[hybrid DFT (HSE06)] scheelite LuNbO4 (I41/a), Mg on Lu's site: (+1/−1) CTL above the VBM = 1.18 eV, (+1/−1) CTL below the CBM = 4.17 eV
[r²SCAN with HSE06 band edges] Ba3CdTa2O9 (P-3m1, #164), Ni substitutional on Ta (remark: further charges may be stable): N_unpaired (q = +2) = 3, N_unpaired (q = +1) = 0.00, N_unpaired (q = -1) = 0.00, N_unpaired (q = -2) = 1, N_unpaired (q = -3) = 2